Q: What does optB88-vdW give for As substituting for Se in a sheet of NbSe2 (5.56% As) (remark: doubtful: the cells may differ in a second way, such as a distortion that only some of them made, so their differences needn't come from the stated change)?
A: The work function is 5.61 eV.

Q: What does r2SCAN give for the (101) surface of SrBaH4 (space group P4/mmm) (14.1 Å film)?
A: The electron affinity is 2.71 eV.

Task: estimate the PET-OMat-S (machine-learned potential) result for I substituting for Se in AgSbSeTe (space group P3m1) (under -2% of biaxial strain in the (0001) plane, 1 in 9).
Answer: substitution energy 0.15 eV

Task: estimate the PBEsol result for indium iodide (InI) (space group Cmcm).
Answer: formation energy -0.59 eV/atom
In the lab, it shows a formation enthalpy of -116.3 kJ/mol (298 K).

Q: What does PBEsol give for lanthanum boride (LaB6) (space group Pm-3m)?
A: The density of states within about 0.4 eV of the Fermi level is 0.131 states/eV per atom.

Task: estimate the PBE result for a (11-20)-oriented surface of hafnium titanium carbide (HfTiC2) (space group R-3m) (9.6 Å thick).
Answer: work function 3.57 eV

Task: estimate the rev-vdW-DF2 result for a 2D form of δ-GaSe (layer number N = 1).
Answer: electron affinity 4.12 eV
In experiments on GaSe (phase not stated), the electron affinity is 3.35 eV.

Q: What does LAK give for a neutral O interstitial in hafnium tungsten carbide (HfWC) (space group P3m1) (27-atom cell, chemical potentials of the pure elements) (remark: doubtful: it includes the strain energy of another functional's geometry)?
A: The formation energy is -2.09 eV.